Computed values

At the r2SCAN level, the (1 1 1) cubic Cs$_{2}$ZrI$_{6}$ surface (Fm$\bar{3}$m) (20.0 Å film) shows an avg. NN distance r$_{NN}$ of 3.148 Å, a z$_{max}$ − z$_{min}$ of the slab's atomic positions of 17.04 Å and a shortest interatomic contact of 2.860 Å.

According to PBEsol, the (1 1 0) tetragonal RuNiAgAl$_{2}$ surface (I4mm) (6.3 Å film) has an avg. NN distance r$_{NN}$ of 2.488 Å, a z$_{max}$ − z$_{min}$ of the slab's atomic positions of 4.342 Å and a shortest interatomic contact of 2.318 Å.

According to r2SCAN+D3(BJ), a 2D form of monoclinic WMoS$_{2}$Se$_{2}$ (Pm) (2 layers) has an avg. NN distance r$_{NN}$ of 2.444 Å, a vertical distance between the top and bottom atoms of 9.829 Å and an average layer-to-layer distance of 6.436 Å.

According to PBE, the (0 1 0) monoclinic La$_{2}$YLuO$_{6}$ surface (Cm) (7.6 Å film) has an avg. NN distance r$_{NN}$ of 2.210 Å, a z$_{max}$ − z$_{min}$ of the slab's atomic positions of 6.387 Å and a shortest interatomic contact of 2.098 Å.

According to rVV10, a sheet of GeCr2SiSe6 (R3) (2 layers) has an avg. NN distance r$_{NN}$ of 2.411 Å, a vertical distance between the top and bottom atoms of 9.809 Å and an average layer-to-layer distance of 6.522 Å.

According to PBEsol, the (0 1 0) orthorhombic In$_{2}$AlAs$_{2}$Sb surface (Imm2) (4.3 Å film) has an avg. NN distance r$_{NN}$ of 2.562 Å, a z$_{max}$ − z$_{min}$ of the slab's atomic positions of 4.235 Å and a shortest interatomic contact of 2.507 Å.

According to PBE+D3(BJ), a 2D form of monoclinic CdSn$_{5}$O$_{6}$ (Pm) (1 layer) has an avg. NN distance r$_{NN}$ of 2.180 Å, a vertical distance between the top and bottom atoms of 2.381 Å, a cell parameter a of 4.181 Å and a length of lattice vector b of 10.75 Å.

At the PBEsol level, a 2D form of VCoCr$_{2}$Cl$_{12}$ shows an avg. NN distance r$_{NN}$ of 2.281 Å, a vertical distance between the top and bottom atoms of 2.737 Å, a cell parameter a of 5.904 Å, a length of lattice vector b of 10.19 Å, an average distance from Co to its 6 nearest neighbors of 2.229 Å and an average distance from V to its 6 nearest neighbors of 2.348 Å.